orthorhombic W<sub>2</sub>K<sub>4</sub>OCl<sub>10</sub> in Fmmm, Br<sub>Cl</sub> center (3-fold site), sublattice concentration 1/20 / DFT-HSE06 (remark: doubtful: the cells may differ in a second way, such as a distortion that only some of them made, so their differences needn't come from the stated change) / density of states within about 0.4 eV of the Fermi level: 0.239 states/eV per atom
spinel MnFe2O4 in Fd-3m, Pt substituting for Fe, 1 in 8 / SCAN+rVV10 (remark: doubtful: it includes the strain energy of another functional's geometry) / substitution energy: 2.3 eV
orthorhombic Sn<sub>3</sub>Pd<sub>2</sub>Mg<sub>8</sub> in Cmmm, neutral Vac<sub>Mg</sub> center (7-fold site), calculated in a cell of 26 atoms / DFT-r2SCAN / density of states within about 0.4 eV of the Fermi level: 0.321 states/eV per atom
monoclinic GaInS<sub>2</sub>Se in Cm / TM (remark: doubtful: it includes the strain energy of another functional's geometry) / energy of formation: -0.6 eV per atom
zincblende SiGe, vanadium-for-silicon substitution, sublattice concentration 1/27 / r2SCAN+rVV10 (remark: doubtful: the moment doesn't fit the electron count, so bands are partly filled on this k-mesh) / net spin moment of the cell: 1.75 μB / largest spin moment on one atom: 1.792 μB
Sb4TeSe3Br4 in P3m1 / SCAN+rVV10 / mean electron mass: 0.34 electron masses
Ti2Mo2CN in Imm2, (010) surface, 4.2 Å film / DFT-PBEsol / surface energy: 2.2 J/m²
tetragonal Al<sub>2</sub>Ag<sub>4</sub>La(100) surface in I4/mmm, d<sub>slab</sub> = 10.4 Å / MS-B86bl (remark: doubtful) / density of states within about 0.2 eV of the Fermi level: 0.501 states/eV per atom
orthorhombic Ag<sub>3</sub>SF<sub>2</sub> in Immm / r2SCAN+SOC / density of states within about 0.2 eV of the Fermi level: 0.294 states/eV per atom
orthorhombic Co<sub>6</sub>ZrGe<sub>6</sub> in Immm, As<sub>Ge</sub> center (site 3 of 3), sublattice concentration 1/12 / vdW-DF3-opt1 / density of states within about 0.4 eV of the Fermi level: 0.689 states/eV per atom
monoclinic In<sub>6</sub>YLa<sub>5</sub> in C2/m, neutral Vac<sub>In</sub> center (next to 6 In, 7 La and 1 Y), calculated in a cell of 24 atoms / r2SCAN+SOC / density of states within about 0.4 eV of the Fermi level: 0.724 states/eV per atom
monoclinic TiTa<sub>3</sub>C<sub>3</sub>Si in Cm, neutral Vac<sub>Ta</sub> center (site 3 of 3), 24-site supercell, all Δμ = 0 relative to the elemental phases / DFT-r2SCAN (remark: doubtful: this method may have relaxed the cell to another structure than the given one) / defect formation energy: 4.3 eV
BaS3 in Aea2, (100) surface, 13.7 Å film / DFT (LDA) (remark: doubtful: it includes the strain energy of another functional's geometry) / surface energy: 0.4 J/m²
YRhAl4Ge2 in R-3m, (11-20) surface, 8.2 Å film / DFT-r2SCAN / density of states within about 0.2 eV of the Fermi level: 0.356 states/eV per atom
Fe3PtNi4 in R-3m, neutral Ni vacancy (next to 6 Fe and 6 Ni), 32-atom cell / DFT-r2SCAN / density of states within about 0.4 eV of the Fermi level: 0.794 states/eV per atom / spin polarisation near the Fermi level: -66.14 % / largest spin moment on one atom: 3.082 μB
scheelite HfGeO<sub>4</sub>, Ba<sub>Hf</sub> center, sublattice concentration 1/4 / DFT-r2SCAN / calculated widest gap near the Fermi level: 4.049 eV / calculated gap between filled and empty levels: 0.000 eV
tetragonal LaBa<sub>3</sub>O<sub>4</sub> in I4/mmm / DFT-PBEsol / volume: 19 Å³ per atom
monoclinic Ag<sub>3</sub>BaSb<sub>2</sub>(110) surface in C2/m, d<sub>slab</sub> = 8.8 Å / MACE-MPA-0 (machine-learned potential) / surface energy: 0.5 J/m²
orthorhombic ZnBeTe<sub>2</sub> in Pmn2<sub>1</sub> / vdW-DF2 / bulk modulus: 42 GPa
monoclinic Sn<sub>3</sub>Pd<sub>2</sub>Cu<sub>6</sub> in C2/m / DFT (LDA) / density of states within about 0.4 eV of the Fermi level: 0.296 states/eV per atom
monoclinic AgLaCaSe<sub>3</sub> in P2<sub>1</sub>/m / r2SCAN+SOC (remark: doubtful: it includes the strain energy of another functional's geometry) / energy of formation: -1.7 eV per atom
Ag<sub>3</sub>Au<sub>4</sub>La<sub>2</sub>, film with its surfaces parallel to the (001) planes, roughly 7 angstroms thick, using the ordered phase's crystallographic axes, outermost gold atoms replaced by zinc / DFT-HSE06 / work function: 3.6 eV
hexagonal Hf<sub>2</sub>CSi in P6<sub>3</sub>/mmc, neutral Hf<sub>i</sub> center, 32-site supercell, all Δμ = 0 relative to the elemental phases / SOGGA (remark: doubtful: it includes the strain energy of another functional's geometry) / defect formation energy: 1.6 eV
rhombohedral Sb<sub>2</sub>S<sub>2</sub>Te in R-3m / r2SCAN+D4 / volume: 27 Å³ per atom